Crystal	Space group	Case	Functional	Remark	Result
tetragonal Ag4Al3	I4mm	point defect Si_Al (site 1 of 3), 1 of 15 replaced	PET-MAD-S 1.6 (machine-learned potential)	-	substitution energy E_sub 0.70 eV
orthorhombic TaCo2B4	Immm	(001) surface plane, 12.4-Å-thick slab	BEEF-vdW	doubtful: it includes the strain energy of another functional's geometry	E_surf 2.67 J/m²